First-principles data

Q: What does PBEsol on HSE06 geometries give for the model's only O atom bonded to five Zn in the amorphous InGaZn4O7 in a stack of amorphous Al2O3 on amorphous InGaZn4O7 (remark: atoms' shifts narrowly missed their lab check; one small model of the interface)?
A: The initial-state O 1s binding-energy shift (relative to the mean line inside the amorphous InGaZn4O7) is 0.13 eV.

Task: estimate the harmonic transition-state theory on optB88-vdW//rev-vdW-DF2 result for the surface reaction RhCl(PF3)2(ads) + AlI2(ads) → Rh(PF3)2(ads) + AlClI2(ads) on Al/Rh-terminated RhAl(110) (remark: the same calculation in rev-vdW-DF2 missed its lab check on barriers; a pose with a barely broken bond is lower; only an estimate, as no saddle converged).
Answer: log10 of the backward rate constant in s⁻¹ (300 °C, per site at unit coverages) 4.9